Simulation summary

| Formula | Space group | System | Functional | Remark | Result |
|---|---|---|---|---|---|
| rubidium beryllium chloride (RbBeCl$_{3}$) | Cmc2$_{1}$ | - | HSE06 | - | lattice parameter a 6.975 Å; b 14.29 Å; lattice parameter c 5.761 Å; ρ 2.323 g/cc; mean nearest-neighbour distance 2.278 Å; smallest interatomic separation 1.980 Å |
| ZrSn2S5Se | Cm | - | TASK | doubtful | electron effective mass 1.00 m₀ |
| nickel chromium titanium oxide (NiCr$_{2}$TiO$_{6}$) | R3 | bismuth substitutional on titanium, substitution level 1/4 | evGW0@r2SCAN | - | calculated widest band gap in the vicinity of the Fermi level 1.520 eV; calculated ε(lowest unoccupied) − ε(highest occupied) 1.464 eV |
| La5Y3Sb8 | R-3m | neutral La-on-Y antisite, 32-atom cell | HSE12s | - | calculated ε(lowest unoccupied) − ε(highest occupied) 0.000 eV |
| FrMnO6At | P312 | neutral Mn interstitial, 27-atom cell | PBEsol | not the ground state | net magnetic moment of the simulation cell (spin only) 12.01 Bohr magnetons; maximum local spin moment 4.627 Bohr magnetons |
| U-Ir-Sn compound U$_{2}$Ir$_{2}$Sn | P4/mbm | - | PBEsol+SOC | doubtful | net magnetization 0.25 μ_B/atom |
| Y$_{6}$CSe$_{3}$S$_{2}$(0 1 0) slab | C2/m | film 5.8 angstroms in thickness | HSE06 | - | calculated band gap E$_{g}$ 0.00 eV |
| RuGeSi | P4/nmm | (100) surface, 10.2 Å film | rev-vdW-DF2 | - | density of electronic states g(E) within roughly 0.2 eV on either side of the Fermi level 0.373 states/eV per atom |
| calcium lanthanum selenide (CaLa$_{3}$Se$_{4}$) | Pm-3m | neutral lanthanum-on-calcium antisite, cell size N$_{atoms}$ = 32 | BEEF-vdW | - | density of electronic states g(E) within roughly 0.4 eV on either side of the Fermi level 0.656 states/eV per atom |
| V3C | Cmcm | - | optB88-vdW | - | calculated band gap E$_{g}$ 0.00 eV |
| La-Ir-Cu compound La$_{4}$Ir$_{3}$Cu | Pmm2 | neutral copper-on-iridium antisite (site 2 of 3), cell size N$_{atoms}$ = 32 | r2SCAN | - | mean radial shift ⟨Δr⟩ of the defect's first neighbours (negative if inward) 0.042 Å; maximum change in position of a host atom 0.127 Å |
| zirconium platinum selenide (ZrPtSe$_{4}$) | C2/m | - | r2SCAN+rVV10+SOC | doubtful: it includes the strain energy of another functional's geometry | E$_{f}$ -0.96 eV/atom |
| Mg2CdSc6In3 | C2/m | - | PBEsol | - | density of electronic states g(E) within roughly 0.4 eV on either side of the Fermi level 0.889 states/eV per atom; Hill shear modulus 36.78 GPa; isotropic Young's modulus in the Voigt–Reuss–Hill (VRH) scheme 93.28 GPa; max. Γ phonon freq. (computed cell) 285.3 cm-1; ν$_{H}$ 0.268; longitudinal acoustic velocity (polycrystalline average) 4.841 km s⁻¹ |
| ilmenite-type ZnGeO$_{3}$ | R-3 | nickel substitutional on zinc, substitution level 1/8 | PBEsol | - | calculated widest band gap in the vicinity of the Fermi level 1.341 eV; calculated ε(lowest unoccupied) − ε(highest occupied) 1.341 eV |
| cadmium mercury zinc selenide (CdHgZnSe$_{3}$) | Cm | (0 1 0) facet, film 8.4 angstroms in thickness | HSE06 | - | mean nearest-neighbour distance 2.491 Å; film thickness (nucleus to nucleus) 6.838 Å; smallest interatomic separation 2.401 Å |
| ordered In$_{0.5}$Al$_{0.5}$Se(0 0 1) slab | C2/c | film 7.4 angstroms in thickness | HSE06 | - | calculated lowest direct band-gap energy E$_{dir}$ 2.036 eV |
| HfRuSi | Pnma | (100) surface, 12.7 Å film | r2SCAN | - | density of electronic states g(E) within roughly 0.2 eV on either side of the Fermi level 0.608 states/eV per atom |
| Ba$_{2}$Cu$_{3}$O$_{4}$Br$_{2}$ | Fmmm | - | SOGGA | - | density of electronic states g(E) within roughly 0.4 eV on either side of the Fermi level 0.248 states/eV per atom; spin polarization near the Fermi level 19.07 %; maximum local spin moment 0.366 Bohr magnetons |
| calcium lanthanum silver selenide (CaLaAgSe$_{3}$) | P2$_{1}$/m | (0 1 0) facet, film 8.3 angstroms in thickness | MACE-MPA-0 (machine-learned potential) | - | surface energy 0.45 J m⁻² |
| CsK$_{2}$OCl | P4/mbm | - | MACE-MPA-0+D3(BJ) (machine-learned potential) | - | average volume per atom 29.4 Å³ per atom |
| Sn4Cd2Te3S3 | Amm2 | - | HSE06 | - | density of electronic states g(E) within roughly 0.4 eV on either side of the Fermi level 0.091 states/eV per atom |
| Ga$_{5}$AlN$_{3}$As$_{3}$(10-10) slab | P31m | film 16.0 angstroms in thickness | r2SCAN+SOC | - | calculated band gap E$_{g}$ 0.00 eV |
| Cu-Sn compound Cu$_{8}$Sn | I4/mmm | - | PET-OMAD-S (machine-learned potential) | - | E$_{f}$ 0.02 eV/atom |
| molybdenum bismuth fluoride (MoBiF$_{6}$) | R-3 | neutral molybdenum-on-bismuth antisite, cell size N$_{atoms}$ = 32 | MS-B86bl | - | net magnetic moment of the simulation cell (spin only) 15 Bohr magnetons; maximum local spin moment 2.633 Bohr magnetons |